{"formula": "pristine AlN (10-10) facet", "case": "surface Al atom (bonded to 3 N, and to O of the adsorbate; level with the adsorbate-free surface's top heavy atom; Al-N 1.78 to 1.87 Å, Al-adsorbate O 1.97 Å) beside intact adsorbed CoCp(CO)2, at a coverage of 1.08/nm²", "xc": "PBEsol ΔSCF on r2SCAN+rVV10 geometries", "remark": "its lab check passed, but had no case like this; its calibration, in a metal, may not carry over", "binding energy Eb of the aluminum 2p3/2 level with respect to the vacuum level of the surface without adsorbates (calibrated to one measured line) [eV]": 78.03}
{"formula": "bare Al(111) surface", "case": "surface Al atom (bonded to H and 7 Al; 0.1 Å below the adsorbate-free surface's top heavy atom) beside the adsorbed product of the step Et* → CH2=CH2* + H* (earlier: Et is adsorbed alone), at a coverage of 0.91/nm²", "xc": "RPBE ΔSCF on r2SCAN+rVV10 geometries", "remark": "its lab check passed, but had no case like this; the product may have lower forms", "BE(Al 2p3/2) relative to the Fermi edge with single-line experimental calibration [eV]": 72.70, "ΔBE(Al 2p3/2) vs. the substrate peak [eV]": 0.06}
{"formula": "fluorinated m-HfO2(-111) at a coverage of 18.3 F atoms nm⁻²", "case": "Al atom (in CH3Al; bonded to C, and to 3 F of the surface) of reacted AlHMe2 (split into CH3Al (on F) and CH4 (with no bond to the surface)), at a coverage of 0.76/nm²", "xc": "PBEsol ΔSCF on r2SCAN+rVV10 geometries", "remark": "its lab check passed, but had no case like this; the surface is metastable, as it has a lower form; its calibration, in a metal, may not carry over; other products may be lower", "binding energy Eb of the aluminum 2p3/2 level with respect to the vacuum level of the surface without adsorbates (calibrated to one measured line) [eV]": 82.18}
{"formula": "bare α-Al2O3(0001)", "case": "surface Al atom (bonded to 3 O, and to C of the adsorbate; 0.3 Å above the adsorbate-free surface's top heavy atom) beside intact adsorbed CF2, coverage 0.73 per nm²", "xc": "HSE06 ΔSCF on r2SCAN+rVV10 geometries", "remark": "its lab check passed, but had no case like this; its calibration, in a metal, may not carry over; at best metastable, as a reacted form is lower", "binding energy Eb of the aluminum 2p3/2 level with respect to the vacuum level of the surface without adsorbates (calibrated to one measured line) [eV]": 78.66}
{"formula": "(0001) face of hexagonal-phase La2O3 after hydroxylation, with OH at an areal density of 10.0 nm⁻²", "case": "Al atom (in AlCl2; bonded to 2 Cl, and to 2 O of the surface) of the adsorbed product of the step O-H* + AlCl3 → O-AlCl2* + HCl, at a coverage of 0.83/nm²", "xc": "r2SCAN ΔSCF on r2SCAN+rVV10 geometries", "remark": "its lab check passed, but had no case like this; one of several forms of this termination; the surface is metastable, as it has a lower form; its calibration, in a metal, may not carry over; the product may have lower forms; a little less sure, as it converged slowly", "binding energy Eb of the aluminum 2p3/2 level with respect to the vacuum level of the surface without adsorbates (calibrated to one measured line) [eV]": 77.86}
{"formula": "TiN(111), with a full layer of NH in the places of the next N", "case": "Al atom (bonded to O and 2 C, and to N of the surface) of intact adsorbed AlMe2(OiPr), coverage 1.08 per nm²", "xc": "PBEsol ΔSCF on r2SCAN+rVV10 geometries", "remark": "its lab check passed, but had no case like this; an idealized termination; its calibration, in a metal, may not carry over; the hole is probably overscreened in this small cell", "BE(Al 2p3/2) relative to the Fermi edge with single-line experimental calibration [eV]": 72.98}
{"formula": "α-quartz SiO2(10-10) with 7.6 vicinal silanols per nm²", "case": "Al atom (bonded to 2 C and Cl, and to O of the surface) of intact adsorbed AlMe2Cl, coverage 0.76 per nm²", "xc": "HSE06 ΔSCF on r2SCAN+rVV10 geometries", "remark": "its lab check passed, but had no case like this; its calibration, in a metal, may not carry over", "binding energy Eb of the aluminum 2p3/2 level with respect to the vacuum level of the surface without adsorbates (calibrated to one measured line) [eV]": 79.00}
{"formula": "bare Ge(100), with buckled dimers (p(2×2))", "case": "Al atom (in C2H6Al; bonded to 2 C, and to 2 Ge of the surface) of the adsorbed product of the step AlMe3 → AlMe2* + Me*, coverage 0.78 per nm²", "xc": "PBEsol ΔSCF on r2SCAN+rVV10 geometries", "remark": "its lab check passed, but had no case like this; its calibration, in a metal, may not carry over; the product may have lower forms", "binding energy Eb of the aluminum 2p3/2 level with respect to the vacuum level of the surface without adsorbates (calibrated to one measured line) [eV]": 77.22}